Computed values

Within PET-MAD-S 1.6 (machine-learned potential), HfTaV2C4 (space group C2/m) is found to have a shear modulus (Hill average) of 162.1 GPa, a Young's modulus (Hill average) of 396.8 GPa, a Poisson's ratio (Hill average) of 0.224, a longitudinal speed of sound in a polycrystal of 6.662 km/s, a transverse speed of sound in a polycrystal of 3.973 km/s and an elastic Debye temperature of 601.8 K.